Simulation summary

With DFT (r2SCAN), we obtain for MgTi4Ru5 [P4/mmm, No. 123] a V/N of 14.6 Å^3/atom.

With hybrid DFT (HSE06), we obtain for PbMoCl6 [C2/c, No. 15] a magnitude of the largest Mo magnetic moment within atomic spheres of 1.36 Bohr magnetons.

With DFT (r2SCAN), we obtain for MgNiPtGa [I-4m2, No. 119] a σ_abs/V for a small spherical nanoparticle in water at λ = 400–700 nm of 18 μm²/μm³ and a σ_abs/V for a small spherical nanoparticle in water at λ = 700–1350 nm of 5.4 μm²/μm³.

Calculations on C13H20BrNO4 [P-1] with hybrid DFT (HSE06) yield a calculated E_g (direct) of 4.87 eV and a calculated band gap with SOC of 4.81 eV.

Calculations on ZrTaZn4 [F-43m, No. 216] with DFT (r2SCAN) yield a magnitude of e²qQ/h at the Ta site of 447 MHz, a highest nuclear quadrupole resonance frequency of tantalum of 95.9 MHz, a main component V_zz of the EFG tensor at Zn of 4.88 ×10²¹ V/m², an electric field gradient asymmetry η at the zinc nucleus of 0.00, a magnitude of e²qQ/h at the Zn site of 14.4 MHz and a highest nuclear quadrupole resonance frequency of zinc of 4.32 MHz.

Calculations on LaNb2O6 [C2/m, No. 12] with DFT (r2SCAN) yield a magnitude of e²qQ/h at the Nb site of 36.0 MHz and a highest nuclear quadrupole resonance frequency of niobium of 5.68 MHz.

With DFT (r2SCAN), we obtain for KLi6IrO6 [R-3m, No. 166] a net magnetic moment μ of 0.00 μ_B/atom.

Calculations on Ba2MgZrS5 [Cmc21, No. 36] with r2SCAN+rVV10 yield a Mg–S nearest-neighbor distance of 2.36 Å, a Zr–S nearest-neighbor distance of 2.47 Å and a Ba–S nearest-neighbor distance of 3.04 Å.